First-principles data

DFT-r2SCAN predicts that copper selenite (space group No. 14) has an energy above hull of 0.0 meV/atom, a cohesive energy of 3.78 eV/atom and a density of 4.68 g/cm³.
r2SCAN+rVV10 gives C16H12Br2CuN8 (space group No. 2) an other spins edge below the valence band top of 0.48 eV and an other spins edge above the conduction band bottom of 1.26 eV.
r2SCAN+U predicts that Li2Ni(CO3)2 (space group P21/c) has a nearest neighbours (C–O) of 1.28 Å, a nearest neighbours (Li–O) of 1.95 Å and a nearest neighbours (Ni–O) of 2.07 Å.
DFT-r2SCAN gives EuRhF6 (space group P-1) a hole mass (at 2° from c) of 3.1 m_e, a hole mass (at 6° from [1−10]) of 5.5 m_e and a hole mass (at 13° from [11−1]) of 12 m_e.
r2SCAN+rVV10 predicts that xenon tetrafluoride (space group No. 14) has an electrons per atom (filled shells, Xe 5p) of 3.3, a band centre from the valence band top (filled shells, Xe 5p) of -4.74 eV, an electrons per atom (filled shells, F 2p) of 5.5 and a band centre from the valence band top (filled shells, F 2p) of -2.89 eV.
r2SCAN+rVV10 predicts that the Ba-Mg-Pd-Bi compound Ba2MgPd4Bi3 (space group No. 115) has an interband ε2 (3 eV) of 8.3 and an interband ε2 (5 eV) of 6.0.
DFT-r2SCAN predicts that Cu2NiSi (space group P4/mmm) has a quadrupole coupling size (Ni) of 21.7 MHz, a highest NQR line (Ni) of 10.9 MHz, a field gradient Vzz (Si) of 1.20 ×10²¹ V/m² and a field gradient's asymmetry (Si) of 0.00.
r2SCAN+U gives Cu3MgV4O14 (copper magnesium vanadium oxide) (space group No. 1) a formation energy of -2.01 eV per atom.
r2SCAN+rVV10 predicts that ZnAl4S7 (zinc aluminum sulfide) (space group No. 31) has a hole mass (along a) of 1.1 m_e, a hole mass (along c) of 3.7 m_e and a hole mass (along b) of 8.7 m_e.
DFT-r2SCAN predicts that the La-Mg-Zn compound La6MgZn5 (space group No. 71) has a colour CIELAB (L*) of 83, a colour CIELAB (a*) of -4, a colour CIELAB (b*) of 0.00 and a colour CIELAB (C*) of 4.
DFT-r2SCAN predicts that the Sc-Ag-Al compound Sc3Ag4Al2 (space group No. 12) has a states at the Fermi level per eV per atom of its element (Sc 3d) of 0.99, a states at the Fermi level per eV per atom of its element (Ag 4d) of 0.071 and a states at the Fermi level per eV per atom of its element (Al 3p) of 0.48.
DFT-r2SCAN predicts that the Sr-Pt-Al compound SrPtAl4 (space group No. 63) has a unscreened plasma energy of free electrons of 4.91 eV, a least unscreened plasma energy over polarisations of 3.31 eV, a lowest plasmon of 14.36 eV, a plasmonic quality −ε1/ε2 at 633 nm of 0.37, a sunlight absorbed by an opaque piece of 35 % and a daylight through a 10 nm film of 26 %.
DFT-r2SCAN predicts that Mg2PdAgAu4 (space group P4/mmm) has a volume of 16.9 Å³ per atom.
DFT-r2SCAN gives CaLaC4 (space group C2/m) an absorption of a small sphere in water (400 to 700 nm) of 13 μm²/μm³ and an absorption of a small sphere in water (700 to 1350 nm) of 38 μm²/μm³.
r2SCAN+rVV10 gives C12H16MoO7P (space group P-1) a distance to the next valence band of 0.06 eV.
DFT-HSE06 predicts that CuGaCrO4 (space group P4122) has a theoretical band gap of 3.28 eV.